Simulation summary

We ran rev-vdW-DF2 with HSE06 band edges on Cd replacing In in ordered In0.125Al0.875N (Cm, monoclinic) (ordered structure, atoms exchanged with the bulk elements) (remark: not checked against measurements) and found that its defect formation enthalpy with the Fermi energy at midgap is 1.53 eV and its equilibrium charge state for a mid-gap Fermi level is -1 e.

When Ta on Mo's site in 3R-MoS2 (R3m) (with the pure elements as reservoirs) is calculated with r2SCAN+rVV10 with HSE06 band edges (remark: not checked against measurements), the defect formation enthalpy with the Fermi energy at midgap is -1.16 eV and the equilibrium charge state for a mid-gap Fermi level is -1 e.